First-principles data

Formula & Symmetry & Case & Method & Result \\
\hline
Br1 O1 Tm1 & R-3m & temperature: 300 & r²SCAN+rVV10 & maximum over directions of the lattice thermal conductivity (LTC) at 300 K using r²SCAN with a dispersion correction 17.6 W m⁻¹ K⁻¹; directionally averaged lattice thermal conductivity κl at 300 K for a monoisotopic composition (Peierls–Boltzmann equation, r2SCAN) 12.50 W m⁻¹ K⁻¹; four-phonon (4ph) share of scattering among the phonons responsible for heat transport at 300 K from the Peierls–Boltzmann equation in r2SCAN 7 %; Λ at κ_cum/κL = 0.5 (r2SCAN phonon BTE, 300 K) 45.0 nm; κL along a at 300 K (BTE, r2SCAN) 17.58 W m⁻¹ K⁻¹; phonon thermal conductivity along b at 300 K from r²SCAN Boltzmann transport calculations 17.58 W m⁻¹ K⁻¹ \\
uranyl metaborate & C2 & temperature: 300 & r²SCAN+rVV10 & maximum over directions of the lattice thermal conductivity (LTC) at 300 K using r²SCAN with a dispersion correction 8.4 W m⁻¹ K⁻¹; directionally averaged lattice thermal conductivity κl at 300 K for a monoisotopic composition (Peierls–Boltzmann equation, r2SCAN) 4.84 W m⁻¹ K⁻¹; mode-averaged phonon linewidth normalized by frequency at 300 K in r2SCAN with van der Waals corrections 3.6 %; off-diagonal share of the lattice thermal conductivity at 300 K from r2SCAN Boltzmann transport 8 %; four-phonon (4ph) share of scattering among the phonons responsible for heat transport at 300 K from the Peierls–Boltzmann equation in r2SCAN 21 %; Λ at κ_cum/κL = 0.5 (r2SCAN phonon BTE, 300 K) 8.0 nm \\
Er1 I1 S1 & Pmmn & temperature: 300 & r²SCAN+rVV10 & maximum over directions of the lattice thermal conductivity (LTC) at 300 K using r²SCAN with a dispersion correction 4.1 W m⁻¹ K⁻¹; directionally averaged lattice thermal conductivity κl at 300 K for a monoisotopic composition (Peierls–Boltzmann equation, r2SCAN) 2.64 W m⁻¹ K⁻¹; four-phonon (4ph) share of scattering among the phonons responsible for heat transport at 300 K from the Peierls–Boltzmann equation in r2SCAN 21 %; Λ at κ_cum/κL = 0.5 (r2SCAN phonon BTE, 300 K) 13.2 nm \\
Hf1 Pt1 S2 Se2 & R-3m & temperature: 300 & r²SCAN+D4 & maximum over directions of the lattice thermal conductivity (LTC) at 300 K using r²SCAN with a dispersion correction 35.0 W m⁻¹ K⁻¹; minimum over directions of the lattice thermal conductivity κl at 300 K from r2SCAN Boltzmann transport 0.73 W m⁻¹ K⁻¹; maximum-to-minimum directional phonon thermal conductivity ratio at 300 K from vdW-corrected r²SCAN 47.8; directionally averaged lattice thermal conductivity κl at 300 K for a monoisotopic composition (Peierls–Boltzmann equation, r2SCAN) 24.68 W m⁻¹ K⁻¹; mode-averaged phonon linewidth normalized by frequency at 300 K in r2SCAN with van der Waals corrections 1.6 %; off-diagonal share of the lattice thermal conductivity at 300 K from r2SCAN Boltzmann transport 0.0 % \\
Pd1 S2 Se2 Zr1 & R-3m & temperature: 300 & r²SCAN+rVV10 & maximum over directions of the lattice thermal conductivity (LTC) at 300 K using r²SCAN with a dispersion correction 24.4 W m⁻¹ K⁻¹; maximum-to-minimum directional phonon thermal conductivity ratio at 300 K from vdW-corrected r²SCAN 21.3; directionally averaged lattice thermal conductivity κl at 300 K for a monoisotopic composition (Peierls–Boltzmann equation, r2SCAN) 17.52 W m⁻¹ K⁻¹; mode-averaged phonon linewidth normalized by frequency at 300 K in r2SCAN with van der Waals corrections 2.5 %; four-phonon (4ph) share of scattering among the phonons responsible for heat transport at 300 K from the Peierls–Boltzmann equation in r2SCAN 9 %; Λ at κ_cum/κL = 0.5 (r2SCAN phonon BTE, 300 K) 71.9 nm \\
ZrNCl & R-3m & temperature: 300 & r²SCAN+rVV10 & maximum over directions of the lattice thermal conductivity (LTC) at 300 K using r²SCAN with a dispersion correction 20.1 W m⁻¹ K⁻¹; minimum over directions of the lattice thermal conductivity κl at 300 K from r2SCAN Boltzmann transport 1.85 W m⁻¹ K⁻¹; maximum-to-minimum directional phonon thermal conductivity ratio at 300 K from vdW-corrected r²SCAN 10.8; directionally averaged lattice thermal conductivity κl at 300 K for a monoisotopic composition (Peierls–Boltzmann equation, r2SCAN) 14.84 W m⁻¹ K⁻¹; mode-averaged phonon linewidth normalized by frequency at 300 K in r2SCAN with van der Waals corrections 0.9 %; off-diagonal share of the lattice thermal conductivity at 300 K from r2SCAN Boltzmann transport 1 % \\
Ga2 Hf1 Se4 & P-3m1 & temperature: 300 & r²SCAN+D4 & maximum over directions of the lattice thermal conductivity (LTC) at 300 K using r²SCAN with a dispersion correction 13.8 W m⁻¹ K⁻¹; minimum over directions of the lattice thermal conductivity κl at 300 K from r2SCAN Boltzmann transport 0.65 W m⁻¹ K⁻¹; maximum-to-minimum directional phonon thermal conductivity ratio at 300 K from vdW-corrected r²SCAN 21.2; directionally averaged lattice thermal conductivity κl at 300 K for a monoisotopic composition (Peierls–Boltzmann equation, r2SCAN) 9.67 W m⁻¹ K⁻¹; mode-averaged phonon linewidth normalized by frequency at 300 K in r2SCAN with van der Waals corrections 1.7 %; off-diagonal share of the lattice thermal conductivity at 300 K from r2SCAN Boltzmann transport 1 % \\